{"formula": "bare TiN(100)", "case": "Br atom (bonded to Ti of the surface; one of 2 alike) of reacted Br2 (split into 2 × Br (on Ti)), coverage 0.86 per nm²", "xc": "r2SCAN on r2SCAN+rVV10 geometries", "remark": "other products may be lower", "net Bader charge of the bromine atom in the ground state [e]": -0.66, "Bader charge of Br with the core hole (hole charge included) [e]": 0.01, "Bader electrons gained by the adsorbate upon core-hole creation (overestimates the charge transfer)": 0.38}
{"formula": "single Br atom inserted into amorphous Ta₂N", "case": "in one cell, at the most stable site, with nearby atoms Ta 2.50, Ta 2.74, Ta 2.75, N 2.87, N 2.87, Ta 2.90, Ta 2.91, Ta 2.92 Å away", "xc": "r2SCAN", "remark": "a most stable site has a host atom moved to another place, and a lower one may have been missed; a learned potential made the glass", "Bader charge Q_B of bromine [e]": -0.69, "rough estimate of the partial volume of bromine [Å^3]": 21.2, "displacement of the most displaced host atom (N) [Å]": 2.83}
{"formula": "RhAl (rhodium aluminide)", "sg": "Pm3̄m, No. 221", "case": "bound Br–vacancy pair, with the vacancy on the Rh site,, Br with 8 Al and 6 Rh neighbors", "xc": "r2SCAN", "QTAIM atomic charge q(Br) [e]": -1.06, "V_Bader(Br) [Å^3]": 19.7}
{"formula": "Al3Sc", "sg": "Pm-3m", "case": "Br migration by the interstitial mechanism, at rest Br takes a site of Al and pushes that atom out, at the highest saddle for diffusion in three dimensions, Br next to 3 Al and 2 Sc, host Al displaced off the lattice sites", "xc": "r2SCAN", "QTAIM atomic charge q(Br) [e]": -1.35, "V_Bader(Br) [Å^3]": 22.2}